optB88-vdW predicts that InBa2O3Br (P4/nmm) has a conduction-band effective mass of 0.33 m_0.

MACE-MPA-0 (machine-learned potential) predicts that gamma-titanium aluminide (uniaxially strained by -1% along [001]) has a volume of 16.1 Å^3/atom.

EAM (force field) predicts that W5Ta (C2/m) has a Voigt–Reuss–Hill shear modulus of 139.4 GPa, a Young's modulus (Voigt–Reuss–Hill average) of 359.7 GPa, a polycrystalline Poisson's ratio ν (Hill average) of 0.290, a polycrystalline longitudinal elastic wave velocity vl of 5.001 km/s, a transverse wave speed cT in a polycrystalline solid of 2.717 km/s and a Debye temperature (elastic) of 357.2 K.

HSE06 predicts that SnV7 (I4/mmm) has a volume of 14.0 Å^3/atom.